First-principles data

r²SCAN+U predicts that the (10-1) Sr₁₅Co₈SnNb₈O₄₈ surface in C2 (no spin) (remark: may be polar) has an E_surf of 1.6 J/m2.
HSEsol gives SrCu2O2 in I41/amd a formation enthalpy of -1.5 eV per atom.
r²SCAN gives GdNi₂Ge₂ in I4/mmm a largest local moment of 7.12 μB, a spontaneous magnetization of 0.00 T, a magnitude of the spin polarization at the Fermi level of 0.00 % and an energy change from FM to the most stable non-FM ordering of -9 meV per magnetic atom.
DD-r²SCANH with spin-orbit coupling predicts that Ag2SnSe3 in Cc has an excess of the smallest direct bandgap over the fundamental bandgap at the DD-r2SCANH level of 0.05 eV.
r²SCAN gives Bi₂SeS₂ in Pnma (no spin) a volume per atom of 28 Å^3/atom.
G₀W₀@r²SCAN predicts that Li4CdO3 in R-3m (start: r²SCAN) has a smallest direct quasiparticle gap from G0W0 on top of r2SCAN of 4.90 eV and an offset of the smallest direct gap above the band gap in G0W0 starting from r2SCAN of 0.05 eV.
r²SCANh gives FeRe₂O₈ in C2/m a volume per atom of 16 Å^3/atom.
r²SCAN gives BaMgSbF in P4/nmm a crystal density of 4.81 g/cm^3, a formation energy with respect to competing phases of -29 meV per atom and a cohesive energy (E_coh) of 4.00 eV per atom.
r²SCAN gives the (11-22) surface of Y2Pt3Cu in P63/mmc a work function Φ of 3.6 eV.
r²SCAN+D4 gives As2Se in P-3m1 an incompressibility of 37 GPa.
r²SCAN+rVV10 predicts that NpO₂F₂ in R-3m (remark: the magnetic order is undecided) has a largest local moment of 0.75 μB and a spontaneous magnetization of 0.00 T.
r²SCAN predicts that LuZr5Ge4 in P4/m has a volume per atom of 20 Å^3/atom.